Calculated properties

IrSF [P3m1] was studied in HSE06+D3, where its lowest Γ-point phonon frequency excluding acoustic modes (imaginary reported as negative) equals 252.8 cm⁻¹.

Ti3Zn2Si [P4/mmm] was studied in HSE06, where its lowest Γ-point phonon frequency excluding acoustic modes (imaginary reported as negative) equals 108.9 cm⁻¹.

SnIrCoMn [Pmmm] was studied in GGA-PBEsol, where its lowest Γ-point phonon frequency excluding acoustic modes (imaginary reported as negative) equals 101.7 cm⁻¹.

Within GGA-PBEsol, Mg4Cd2TeSe5 [P1] (+1% uniaxial strain along [001]) is found to have a lowest Γ-point phonon frequency excluding acoustic modes (imaginary reported as negative) of 39.41 cm⁻¹, a mean electronic dielectric constant ε_∞ of 5.706 and a direction-averaged n(0) of 2.389.

Within GGA-PBEsol, K2TeCl4 [I4/mmm] is found to have a lowest Γ-point phonon frequency excluding acoustic modes (imaginary reported as negative) of 48.21 cm⁻¹.

Within r²SCAN, Cu2Y2Sn2As3P [Cm] is found to have a lowest Γ-point phonon frequency excluding acoustic modes (imaginary reported as negative) of 64.95 cm⁻¹.

AuSn2 [I4/mcm] was studied in HSE12, where its lowest Γ-point phonon frequency excluding acoustic modes (imaginary reported as negative) equals 21.48 cm⁻¹.

InSb3STe5 [Pm] was studied in MACE-MPA-0+D3(BJ) (machine-learned potential), where its lowest Γ-point phonon frequency excluding acoustic modes (imaginary reported as negative) equals 38.17 cm⁻¹.